Simulation summary

formula  symmetry  method  remark  result
P4/nmm BaHI(001) on Fd-3m Ge(111)  -  r2SCAN+rVV10  -  work of separation 0.476 J m⁻²; d_min (film–substrate) 2.84 Å; interfacial dipole energy -0.596 eV
interface of AlP with AlAsP (P content 43.75%), pseudomorphic on GaP(001)  -  HSE06+SOC  -  CBO (second layer − the first layer) 0.0588 eV; VBO (first layer − the second layer) -0.457 eV; computed energy gap of the first layer 2.20 eV; computed energy gap of the second layer 1.81 eV
PtY gate on a-Al2O3  -  r2SCAN with HSE06 band edges  a learned potential made the glass; doubtful  hole Schottky barrier 4.93 eV
Pm-3m ScAl3(110) on Fd-3m Lu2Sn2O7(110)  -  r2SCAN+rVV10 with HSE06 band edges  this method failed a lab check: a barrier's change between two metals on one substrate  electron Schottky barrier 1.08 eV; hole Schottky barrier 3.37 eV
Fm-3m Pt (100) on Pnma Sb2Se3 (100)  -  r2SCAN+rVV10  this method failed a lab check: work of separation  work of separation 2.27 J m⁻²
Pt3Nb gate on a-ZrO2  -  DFT-r2SCAN  a learned potential made the glass  workfunction of the detached gate metal 4.68 eV; rigid work of separation 2.22 J m⁻²
Pnma YF3 (010)/F-43m CdSe (110) heterointerface  -  r2SCAN+rVV10 with HSE06 band edges  -  VBO (film − the substrate) -4.73 eV; CBO (film − the substrate) 4.20 eV
Fm-3m Pt (111) on R-3m B6O (0001)  -  r2SCAN+rVV10  -  d_min (film–substrate) 2.05 Å; interfacial dipole energy 0.325 eV
I4/mmm K2HgO2 (001)/Fm-3m MgO (100) heterointerface  -  r2SCAN+rVV10 with HSE06 band edges  -  VBO (film − the substrate) 1.05 eV; CBO (film − the substrate) -2.36 eV
Cmcm BaPd(010) on I-42d CuPN2(101)  -  r2SCAN+rVV10  -  d_min (film–substrate) 2.43 Å; interfacial dipole energy -2.82 eV
Fm-3m Al (111) on P6/mmm CoSn (20-21)  -  r2SCAN+rVV10  -  work of separation 2.48 J m⁻²; d_min (film–substrate) 2.38 Å; V_CPD -0.577 eV
P63/m Ti3Se4 (10-10) on Pmc21 ScAlN2 (110) [wurtzite (10-10)]  -  r2SCAN+rVV10  -  d_min (film–substrate) 1.89 Å; interfacial dipole energy 1.34 eV
Cu (111)–monolayer PtSe2 interface  -  r2SCAN+rVV10 with HSE06 band edges  this method failed a lab check: a barrier's change between two contacts, against spectra  electron Schottky barrier 0.908 eV; hole Schottky barrier 0.833 eV
ZnSc2O4  Pnma  DFT-r2SCAN  -  clamped-ion permittivity ε∞ computed with the r2SCAN functional 4.28
I41/a CaMoO4 (001)/Fd-3m C (110) heterointerface, lattice match 3  -  r2SCAN+rVV10 with HSE06 band edges  -  VBO (film − the substrate) -2.60 eV; CBO (film − the substrate) -3.09 eV
Pnma NdBO3 (011)/P63/mmc MoSe2 (0001) heterointerface  -  r2SCAN+rVV10 with HSE06 band edges  4f levels left out  VBO (film − the substrate) -0.789 eV; CBO (film − the substrate) 4.23 eV